[Stillinger-Weber (force field)] cadmium zinc sulfide (CdZnS₂) in P3m1, No. 156, P3m1 ordered phase, 12% dissimilar pairs: volume = 22.1 Å³/atom